Relaxed structures from a DFT study of Al on Zr's site near the interface of amorphous ZrO2 on amorphous Al2O3

They can include metastable forms and reference structures, such as a clean host or a free molecule. Learned potentials proposed many of the starting structures, and made any amorphous part.

A periodic cell (Al53O158Zr39, charge +1), relaxed in r2SCAN:
250
Lattice="11 0 0 0 11 0 0 0 23.5601" pbc="T T T"
Al 3.232 7.137 0.116
O 0.678 4.51 0.152
Zr 10.986 6.563 0.158
Zr 4.592 2.218 0.425
Zr 1.081 9.473 0.38
O 9.577 3.081 0.517
O 7.026 7.237 0.526
O 2.292 0.15 0.581
O 3.688 5.409 0.579
Zr 8.103 1.771 0.811
O 10.043 8.284 1.042
Zr 7.994 8.899 1.055
Zr 4.435 9.967 1.086
O 1.613 7.575 1.237
O 8.558 10.909 1.404
O 4.327 7.753 1.478
O 7.389 4.98 1.603
O 0.826 1.935 1.661
O 6.271 9.8 1.788
Zr 5.312 5.778 1.91
O 4.311 1.04 2.022
O 4.964 3.642 2.021
O 10.169 5.832 2.107
Zr 10.989 3.804 2.156
O 0.682 9.883 2.366
O 6.951 1.594 2.591
Zr 2.053 0.6 2.764
O 3.271 9.845 2.771
Zr 10.616 8.11 3.046
O 8.46 8.911 3.129
O 1.565 4.229 3.191
Zr 8.3 5.336 3.378
O 3.922 6.084 3.434
O 6.633 6.676 3.436
Zr 2.995 7.891 3.356
Zr 7.411 10.756 3.455
Zr 5.204 2.368 3.58
O 9.484 3.582 3.556
O 1.209 7.129 3.799
O 9.105 0.694 4.127
O 3.261 1.666 4.121
O 6.954 3.889 4.197
O 9.417 6.948 4.411
O 1.006 0.782 4.511
O 6.044 9.543 4.478
Zr 2.68 4.859 4.686
O 4.452 3.843 4.758
Zr 7.476 7.925 4.907
Zr 8.397 2.458 4.985
O 10.921 8.971 4.965
O 6.56 1.375 5.156
O 3.486 8.337 5.297
Zr 10.42 10.829 5.482
O 7.624 5.93 5.712
O 8.475 9.694 5.658
Zr 2.381 1.516 5.967
O 1.809 3.506 6.001
Zr 5.923 4.714 5.968
O 1.78 6.177 5.951
Zr 10.956 7.073 6.029
O 9.998 1.876 6.238
Zr 4.835 9.53 6.178
O 4.221 0.514 6.329
O 10.429 5.092 6.39
O 4.27 5.844 6.502
O 7.698 3.42 6.688
O 6.546 8.34 6.704
O 1.487 10.905 6.82
O 4.918 3.242 7.195
Zr 5.915 1.47 7.432
Al 0.666 4.032 7.377
O 1.069 8.101 7.432
Zr 8.604 5.177 7.517
Zr 2.925 6.96 7.452
O 10.075 10.406 7.539
Zr 7.915 9.719 7.606
O 9.392 7.238 7.685
O 7.929 0.8 7.763
O 6.491 5.308 7.986
O 3.732 8.833 7.976
O 5.896 10.408 7.957
O 1.228 2.341 8.096
Zr 9.812 1.585 8.263
O 10.063 3.749 8.429
O 1.485 5.404 8.354
Zr 0.947 9.885 8.379
O 4.092 1.079 9.025
Zr 5.092 4.289 8.96
O 6.259 2.532 9.223
O 3.913 6.229 9.404
O 8.594 9.271 9.527
O 0.024 0.508 9.615
O 8.577 5.537 9.587
Zr 4.376 10.053 9.552
O 3.198 3.696 9.663
Zr 2.249 1.799 9.812
Zr 9.447 7.322 9.88
O 2.287 10.468 9.884
O 9.078 2.117 10.117
O 1.65 7.673 10.085
O 0.364 8.392 10.095
O 5.918 8.497 10.132
Zr 2.027 5.327 10.269
Zr 9.625 4.007 10.623
O 0.895 3.674 10.653
O 5.833 10.94 10.819
Zr 5.574 1.919 11.025
O 5.522 4.175 11.034
O 10.694 5.991 11.06
Zr 4.722 7.165 11.068
Zr 7.385 9.631 11.185
O 3.711 8.908 11.329
Zr 10.22 0.864 11.496
O 3.683 1.77 11.513
O 8.524 7.816 11.594
O 1.304 1.438 11.809
Zr 1.65 9.011 11.808
O 8.253 0.355 11.936
O 3.108 6.152 12.003
O 8.264 4.407 12.124
O 6.287 6.52 12.216
O 10.222 2.769 12.293
Al 6.557 4.752 12.282
O 10.977 10.08 12.314
Al 0.93 3.208 12.399
O 6.46 2.158 12.867
Al 10.785 6.258 12.85
Al 2.757 1.278 12.956
Al 7.631 7.336 13.136
O 1.079 7.492 13.06
O 7.044 9.088 13.143
O 0.741 4.817 13.228
O 2.142 10.469 13.416
Al 8.109 1.368 13.491
O 2.239 2.926 13.596
O 9.139 6.277 13.667
O 4.25 0.651 13.821
O 9.83 0.758 13.843
Al 2.746 6.59 13.758
O 6.64 4.617 14.047
O 3.526 8.21 14.094
Al 0.31 10.694 14.099
Al 8.423 4.553 14.165
Al 5.622 1.576 14.353
O 8.641 2.82 14.456
O 4.396 5.88 14.521
Al 3.62 10.028 14.462
O 7.015 0.49 14.663
Al 6.868 9.72 14.801
Al 1.53 4.102 14.877
O 6.797 7.301 14.882
O 0.859 1.194 15.089
Al 10.217 2.129 15.096
Al 4.916 7.548 15.127
O 1.991 5.84 15.248
Al 5.388 4.64 15.275
O 5.199 9.475 15.366
O 10.809 9.637 15.404
O 5.195 2.841 15.522
O 10.818 3.842 15.479
O 8.211 9.192 15.817
O 8.422 5.209 15.962
O 3.057 10.789 15.966
Al 8.183 7.328 16.098
O 2.371 3.188 16.198
Al 2.177 1.335 16.253
O 9.957 7.09 16.383
O 9.615 1.218 16.495
Al 10.222 5.194 16.614
Al 9.297 10.42 16.559
Al 0.043 8.455 16.699
O 4.317 7.333 16.787
O 5.818 4.891 17.035
Al 2.257 6.259 16.997
Al 4.301 10.34 17.228
Al 5.471 2.433 17.302
O 1.618 7.926 17.346
O 5.27 0.758 17.417
O 7.22 2.852 17.496
Al 7.613 4.654 17.487
O 0.701 5.509 17.528
Al 8.474 1.657 17.741
O 7.324 7.159 17.662
O 10.325 9.696 17.822
O 7.989 10.974 17.802
O 2.452 1.533 17.959
Al 2.51 3.384 17.988
Al 5.577 7.62 17.973
O 9.554 4.372 18.105
O 3.168 5.182 18.085
O 5.51 9.35 18.172
O 2.939 10.075 18.418
O 4.378 3.161 18.58
Al 4.88 4.976 18.638
Al 2.1 8.654 18.897
Al 6.866 10.223 18.896
O 1.122 3.547 19.136
Al 0.108 5.051 19.213
O 7.562 5.101 19.228
O 9.073 2.056 19.317
O 5.28 6.59 19.346
Al 7.965 6.94 19.447
Al 10.652 10.377 19.432
Al 2.629 0.503 19.483
O 9.701 6.83 19.641
O 7.628 8.825 19.687
O 0.803 0.639 19.759
Al 8.766 3.834 19.774
O 0.64 8.982 19.846
O 1.092 6.236 20.164
O 3.017 7.916 20.176
O 6.644 0.416 20.264
Al 0.938 2.32 20.398
O 2.695 2.006 20.487
O 5.297 4.431 20.452
Al 3.932 3.211 20.596
Al 10.963 7.539 20.595
O 9.392 10.778 20.568
Al 8.205 1.272 20.712
O 10.21 4.232 20.737
O 3.692 10.629 20.784
Al 2.655 6.307 21.015
O 7.786 3.039 21.059
Al 5.667 6.077 21.186
O 7.227 6.937 21.173
O 2.939 4.523 21.356
Al 7.206 8.677 21.396
Al 3.925 8.865 21.405
Al 5.23 0.267 21.456
O 5.017 2.212 21.612
O 5.626 9.357 21.683
Al 6.33 3.454 21.86
O 4.281 6.948 21.951
O 0.394 2.416 22.105
O 0.003 8.059 22.294
Al 9.471 10.614 22.322
O 8.398 0.994 22.485
Al 10.284 3.852 22.554
O 6.318 5.061 22.605
O 8.349 9.274 22.594
O 1.906 6.348 22.663
O 9.351 5.493 22.947
Al 2.444 4.546 23.122
O 3.092 8.924 23.069
O 0.015 10.96 23.057
O 5.059 0.323 23.245
O 2.719 2.772 23.446
Al 1.221 1.527 23.485
O 6.532 2.693 23.522
Al 7.683 5.699 23.526

A periodic cell (Al53O158Zr39, charge -1), relaxed in HSE06:
250
Lattice="11 0 0 0 11 0 0 0 23.5601" pbc="T T T"
Al 3.266 7.146 0.108
O 0.708 4.521 0.171
Zr 0.008 6.571 0.182
Zr 1.101 9.493 0.425
Zr 4.622 2.222 0.454
O 9.604 3.08 0.534
O 7.136 7.289 0.454
O 2.293 0.171 0.589
O 3.72 5.419 0.572
Zr 8.121 1.786 0.815
O 10.086 8.297 1.061
Zr 8.032 8.934 1.054
Zr 4.463 9.972 1.08
O 1.662 7.584 1.233
O 8.585 10.941 1.378
O 4.364 7.749 1.464
O 7.379 5.019 1.609
O 0.872 1.974 1.688
O 6.3 9.817 1.759
O 4.316 1.049 2.033
O 4.967 3.644 2.031
Zr 5.287 5.757 1.962
O 10.188 5.836 2.095
Zr 0.018 3.844 2.201
O 0.697 9.883 2.379
O 6.934 1.605 2.551
O 3.254 9.845 2.685
Zr 2.077 0.621 2.786
Zr 10.588 8.137 3.087
O 8.468 8.944 3.114
O 1.56 4.304 3.23
Zr 2.956 7.894 3.281
Zr 8.284 5.351 3.398
O 3.893 6.097 3.42
O 6.635 6.696 3.419
Zr 7.404 10.79 3.462
Zr 5.192 2.374 3.622
O 9.485 3.615 3.568
O 1.173 7.165 3.824
O 9.089 0.718 4.125
O 3.251 1.684 4.14
O 6.96 3.919 4.206
O 9.406 6.956 4.393
O 0.99 0.776 4.495
O 6.065 9.578 4.464
O 4.476 3.883 4.767
Zr 2.707 4.885 4.752
Zr 7.485 7.953 4.887
Zr 8.376 2.481 4.982
O 10.889 8.987 4.991
O 6.531 1.402 5.082
O 3.485 8.456 5.111
Zr 10.391 10.852 5.514
O 8.455 9.716 5.628
O 7.618 5.969 5.703
O 1.785 3.511 5.938
Zr 2.296 1.48 6.01
Zr 5.934 4.757 6.023
O 1.868 6.239 6.003
Zr 0.037 7.12 6.05
Zr 4.79 9.487 6.146
O 9.976 1.861 6.24
O 4.143 0.46 6.296
O 10.523 5.158 6.431
O 4.301 5.886 6.532
O 6.532 8.339 6.648
O 7.846 3.489 6.652
O 1.299 10.919 6.811
O 4.973 3.251 7.204
Al 0.737 4.026 7.395
Zr 5.749 1.398 7.502
Zr 8.687 5.23 7.494
O 1.115 8.1 7.488
O 9.432 7.284 7.647
Zr 7.83 9.743 7.566
O 9.929 10.449 7.566
O 7.792 0.832 7.695
Zr 2.916 6.891 7.655
O 3.794 8.751 7.943
O 5.83 10.354 7.935
O 1.433 2.357 8.014
O 6.565 5.237 7.994
Zr 9.63 1.626 8.245
O 10.145 3.712 8.404
O 1.607 5.33 8.391
Zr 0.746 9.868 8.441
O 3.993 0.992 8.896
Zr 5.19 4.236 9.016
O 6.18 2.395 9.254
O 4.154 6.032 9.437
O 8.68 5.548 9.524
O 8.373 9.252 9.465
Zr 4.31 10.024 9.541
O 10.966 0.666 9.55
O 3.285 3.611 9.745
Zr 2.267 1.801 9.771
O 2.198 10.407 9.808
Zr 9.478 7.434 9.877
O 0.06 8.7 10.044
O 8.982 2.202 10.099
O 2.309 7.374 10.192
O 5.77 8.509 10.184
Zr 2.18 5.308 10.337
Zr 9.661 4.058 10.597
O 0.877 3.747 10.658
O 5.819 10.952 10.704
Zr 5.609 1.895 11.127
O 5.638 4.046 11.067
O 10.646 6.077 11.085
Zr 4.479 7.248 11.084
Zr 7.29 9.613 11.166
O 3.643 9.077 11.442
Zr 10.202 0.858 11.463
O 3.713 1.617 11.48
Zr 1.549 8.925 11.53
O 8.446 7.845 11.562
O 1.304 1.454 11.74
O 8.236 0.339 11.914
O 8.285 4.478 12.13
O 10.204 2.739 12.246
O 3.232 5.923 12.168
O 6.184 6.564 12.197
Al 6.566 4.839 12.265
O 10.975 10.111 12.29
Al 0.905 3.195 12.371
Al 10.791 6.277 12.85
Al 2.735 1.223 12.92
O 6.476 2.098 12.941
O 1.145 7.46 12.998
Al 7.574 7.354 13.097
O 6.995 9.104 13.148
O 0.664 4.781 13.25
O 2.117 10.484 13.411
Al 8.117 1.332 13.503
O 2.209 2.892 13.566
O 9.122 6.335 13.683
O 4.243 0.648 13.846
O 9.829 0.748 13.844
Al 2.752 6.584 13.783
O 6.649 4.641 14.03
Al 8.435 4.562 14.109
O 3.549 8.187 14.144
Al 0.328 10.672 14.056
Al 5.632 1.522 14.413
O 8.659 2.827 14.433
Al 3.575 10.015 14.434
O 4.4 5.874 14.646
O 7.039 0.451 14.706
Al 6.861 9.675 14.823
Al 1.513 4.074 14.854
O 6.784 7.341 14.897
O 0.842 1.185 15.101
Al 10.218 2.115 15.088
O 1.965 5.818 15.248
Al 4.91 7.542 15.177
Al 5.427 4.632 15.284
O 5.186 9.495 15.422
O 10.81 9.636 15.396
O 5.234 2.841 15.537
O 10.823 3.818 15.513
O 8.227 9.176 15.831
O 8.429 5.213 15.964
O 3.042 10.769 15.963
Al 8.203 7.307 16.078
Al 2.179 1.318 16.235
O 2.379 3.172 16.182
O 9.976 7.083 16.393
O 9.602 1.216 16.489
Al 9.315 10.418 16.54
Al 10.228 5.18 16.615
Al 0.051 8.459 16.689
O 4.336 7.371 16.845
Al 2.236 6.235 16.989
O 5.845 4.884 17.052
Al 4.342 10.307 17.172
Al 5.484 2.434 17.307
O 1.619 7.911 17.346
O 5.261 0.763 17.379
O 7.232 2.849 17.523
Al 7.632 4.655 17.498
O 0.697 5.495 17.545
Al 8.483 1.65 17.745
O 7.355 7.157 17.67
O 10.351 9.711 17.814
O 8.01 10.969 17.817
O 2.45 1.528 17.945
Al 2.514 3.371 17.972
Al 5.617 7.633 17.995
O 9.56 4.365 18.111
O 3.172 5.171 18.064
O 5.55 9.363 18.192
O 2.976 10.061 18.405
O 4.385 3.164 18.576
Al 4.881 4.982 18.624
Al 2.124 8.649 18.886
Al 6.907 10.214 18.917
O 1.14 3.54 19.146
Al 0.119 5.045 19.228
O 7.588 5.106 19.239
O 9.096 2.053 19.316
O 5.293 6.585 19.348
Al 10.676 10.375 19.43
Al 2.66 0.496 19.457
Al 8 6.937 19.45
O 9.733 6.811 19.657
O 7.673 8.825 19.704
O 0.837 0.628 19.767
Al 8.783 3.829 19.775
O 0.655 8.969 19.835
O 1.117 6.225 20.173
O 3.023 7.922 20.187
O 6.67 0.412 20.275
Al 0.974 2.309 20.407
O 5.304 4.435 20.445
O 2.727 2 20.468
Al 3.948 3.216 20.595
Al 10.993 7.53 20.605
O 9.427 10.793 20.572
Al 8.227 1.277 20.709
O 10.224 4.213 20.75
O 3.721 10.629 20.771
O 7.781 3.031 21.033
Al 2.678 6.31 21.027
Al 5.694 6.075 21.174
O 7.244 6.944 21.156
O 2.958 4.524 21.363
Al 7.234 8.676 21.414
Al 3.946 8.873 21.404
Al 5.245 0.274 21.458
O 5.034 2.218 21.607
O 5.649 9.361 21.68
Al 6.346 3.454 21.857
O 4.304 6.949 21.942
O 0.441 2.423 22.12
O 0.015 8.031 22.302
Al 9.497 10.643 22.328
O 8.438 1.031 22.479
Al 10.318 3.856 22.581
O 6.367 5.067 22.581
O 8.374 9.312 22.589
O 1.932 6.351 22.672
O 9.386 5.488 22.961
Al 2.471 4.555 23.132
O 3.124 8.938 23.07
O 0.039 10.951 23.07
O 5.056 0.336 23.242
Al 1.254 1.555 23.518
O 6.546 2.694 23.515
O 2.763 2.786 23.459
Al 7.712 5.708 23.535

A periodic cell (Al53O158Zr39, net moment 1 μB), relaxed in HSE06:
250
Lattice="11 0 0 0 11 0 0 0 23.5601" pbc="T T T"
Al 3.28 7.13 0.08
O 0.719 4.509 0.189
Zr 0.026 6.551 0.18
Zr 4.62 2.231 0.447
Zr 1.102 9.471 0.382
O 9.608 3.077 0.534
O 7.132 7.258 0.486
O 2.291 0.162 0.572
O 3.728 5.405 0.56
Zr 8.118 1.803 0.809
Zr 8.052 8.895 1.04
Zr 4.461 9.972 1.036
O 10.089 8.265 1.066
O 1.676 7.572 1.216
O 4.368 7.737 1.442
O 8.546 10.944 1.408
O 7.395 4.996 1.616
O 0.87 1.967 1.682
O 6.296 9.778 1.721
Zr 5.308 5.755 1.94
O 4.346 1.053 2.021
O 4.972 3.656 2.035
O 10.218 5.82 2.114
Zr 0.013 3.83 2.228
O 0.72 9.845 2.357
O 6.959 1.645 2.602
O 3.28 9.852 2.658
Zr 2.05 0.585 2.753
Zr 10.621 8.087 3.089
O 8.473 8.935 3.113
Zr 2.964 7.9 3.22
Zr 7.385 10.773 3.35
O 1.508 4.238 3.37
Zr 8.273 5.337 3.415
O 3.886 6.087 3.407
O 6.633 6.681 3.42
Zr 5.161 2.393 3.627
O 9.45 3.575 3.56
O 1.225 7.107 3.787
O 3.222 1.657 4.107
O 8.991 0.639 4.237
O 6.937 3.938 4.239
O 9.409 6.948 4.403
O 0.954 0.737 4.47
O 6.125 9.628 4.49
O 4.415 3.89 4.771
Zr 2.705 4.993 4.767
Zr 7.49 7.955 4.896
Zr 8.327 2.463 5.001
O 10.955 8.973 4.966
O 3.504 8.451 5.061
O 6.42 1.508 5.185
Zr 10.378 10.813 5.555
O 7.595 5.972 5.727
O 8.576 9.531 5.75
Zr 2.285 1.432 5.935
Zr 5.875 4.78 6.022
O 1.824 3.513 6.08
O 1.784 6.254 6.063
Zr 10.964 7.164 6.107
Zr 4.773 9.465 6.138
O 9.991 1.868 6.228
O 4.1 0.439 6.279
O 10.456 5.174 6.414
O 4.23 5.904 6.497
O 6.493 8.333 6.65
O 7.867 3.464 6.696
O 1.282 10.921 6.807
O 4.944 3.27 7.203
Zr 5.725 1.404 7.423
Al 0.64 4.146 7.388
Zr 8.628 5.233 7.51
O 1.087 8.148 7.516
O 7.759 0.813 7.616
Zr 7.799 9.72 7.595
O 9.922 10.509 7.644
Zr 2.86 6.913 7.697
O 9.434 7.274 7.684
O 1.462 2.422 7.893
O 3.766 8.76 7.936
O 5.8 10.368 7.931
O 6.519 5.248 7.986
Zr 9.551 1.653 8.202
O 10.138 3.721 8.411
O 1.529 5.367 8.428
Zr 0.753 9.91 8.478
O 3.942 0.991 8.889
Zr 5.165 4.217 9.021
O 6.163 2.375 9.229
O 4.126 6.022 9.429
O 0.113 0.877 9.477
O 8.657 5.547 9.54
O 8.368 9.248 9.475
Zr 4.31 10.022 9.537
O 3.251 3.615 9.722
Zr 2.298 1.795 9.848
Zr 9.485 7.432 9.896
O 2.2 10.403 9.857
O 8.965 2.187 10.09
O 0.04 8.75 10.057
O 2.291 7.388 10.156
O 5.776 8.505 10.161
Zr 2.153 5.327 10.36
Zr 9.654 4.052 10.6
O 0.88 3.737 10.666
O 5.812 10.944 10.709
Zr 5.637 1.886 11.114
O 5.629 4.035 11.065
O 10.661 6.075 11.081
Zr 4.499 7.239 11.072
Zr 7.29 9.611 11.18
Zr 10.229 0.871 11.44
O 3.659 9.054 11.44
O 3.712 1.628 11.47
Zr 1.562 8.928 11.542
O 8.453 7.844 11.571
O 1.319 1.455 11.769
O 8.263 0.332 11.896
O 8.287 4.467 12.122
O 10.207 2.73 12.23
O 3.222 5.939 12.156
O 6.191 6.556 12.186
Al 6.569 4.827 12.263
O 10.997 10.135 12.274
Al 0.908 3.201 12.385
Al 2.752 1.231 12.942
O 6.5 2.097 12.924
Al 10.79 6.278 12.856
O 1.143 7.461 12.996
Al 7.574 7.346 13.105
O 6.993 9.1 13.148
O 0.661 4.781 13.25
O 2.135 10.483 13.411
Al 8.141 1.333 13.492
O 2.227 2.908 13.566
O 9.123 6.325 13.676
O 4.266 0.652 13.83
O 9.852 0.757 13.826
Al 2.764 6.588 13.787
O 6.654 4.635 14.026
Al 8.438 4.562 14.122
O 3.556 8.189 14.144
Al 0.343 10.681 14.053
Al 5.654 1.528 14.404
O 8.674 2.827 14.425
Al 3.594 10.017 14.435
O 4.409 5.873 14.632
O 7.058 0.454 14.693
Al 6.87 9.68 14.824
Al 1.525 4.08 14.863
O 6.793 7.333 14.893
O 0.859 1.193 15.093
Al 10.23 2.118 15.089
O 1.975 5.823 15.246
Al 4.919 7.541 15.175
Al 5.43 4.63 15.284
O 5.197 9.496 15.418
O 10.819 9.641 15.386
O 5.246 2.835 15.535
O 10.834 3.82 15.515
O 8.234 9.176 15.828
O 8.437 5.21 15.963
O 3.066 10.788 15.957
Al 8.21 7.309 16.08
Al 2.19 1.327 16.236
O 2.393 3.179 16.183
O 9.983 7.084 16.385
O 9.613 1.216 16.484
Al 9.321 10.418 16.539
Al 10.238 5.185 16.616
Al 0.059 8.461 16.68
O 4.341 7.36 16.84
O 5.85 4.882 17.05
Al 2.251 6.242 16.99
Al 4.347 10.318 17.178
Al 5.497 2.435 17.31
O 1.626 7.915 17.339
O 5.282 0.761 17.405
O 7.244 2.854 17.52
Al 7.639 4.66 17.501
O 0.71 5.498 17.542
Al 8.495 1.654 17.743
O 7.359 7.152 17.667
O 10.36 9.71 17.809
O 8.021 10.973 17.812
O 2.46 1.534 17.945
Al 2.522 3.377 17.973
Al 5.621 7.631 17.992
O 9.571 4.376 18.116
O 3.181 5.174 18.069
O 5.549 9.36 18.186
O 2.975 10.066 18.399
O 4.394 3.166 18.58
Al 4.89 4.983 18.624
Al 2.126 8.652 18.881
Al 6.902 10.225 18.903
O 1.147 3.542 19.144
Al 0.128 5.045 19.224
O 7.594 5.108 19.244
O 9.099 2.059 19.317
O 5.302 6.586 19.349
Al 10.68 10.377 19.424
Al 2.662 0.499 19.453
Al 8.001 6.942 19.452
O 9.731 6.829 19.67
O 7.664 8.832 19.694
O 0.839 0.631 19.762
Al 8.792 3.834 19.779
O 0.662 8.976 19.838
O 1.118 6.23 20.168
O 3.031 7.918 20.175
O 6.675 0.414 20.273
Al 0.979 2.311 20.402
O 5.317 4.435 20.449
O 2.732 1.997 20.47
Al 3.957 3.212 20.582
Al 0.001 7.537 20.609
O 9.429 10.794 20.568
Al 8.23 1.28 20.709
O 10.234 4.219 20.753
O 3.728 10.628 20.762
O 7.797 3.035 21.046
Al 2.683 6.302 21.01
Al 5.703 6.077 21.173
O 7.248 6.954 21.163
Al 5.249 0.281 21.448
O 2.964 4.519 21.351
Al 7.233 8.687 21.401
Al 3.951 8.874 21.386
O 5.042 2.221 21.602
O 5.65 9.364 21.692
Al 6.349 3.46 21.849
O 4.307 6.946 21.937
O 0.44 2.419 22.116
O 0.046 8.041 22.313
Al 9.497 10.641 22.317
O 8.433 1.023 22.487
Al 10.326 3.85 22.579
O 6.373 5.068 22.587
O 8.382 9.301 22.589
O 1.935 6.334 22.659
O 9.399 5.485 22.969
Al 2.475 4.545 23.119
O 3.123 8.932 23.053
O 0.026 10.948 23.08
O 5.06 0.349 23.231
Al 1.253 1.553 23.509
O 6.548 2.702 23.519
O 2.759 2.778 23.454
Al 7.725 5.689 23.54
